Simulation summary

Task: estimate the r²SCAN result for an O atom (bonded to 1 In, 1 Ga and 2 Zn; 3.76 Å from the defect) at interstitial H (charge +1; as a hydroxyl; nearest metals Ga at 2.5 Å, Ga at 2.6 Å, Zn at 2.6 Å, In at 2.7 Å and Ga at 2.9 Å) in a-InGaZnO4 (low density, 5.24 g/cc) (remark: such values missed their lab check; a learned potential made the glass).
Answer: NQCC C_Q for ¹⁷O 1.99 MHz and η (EFG) 0.57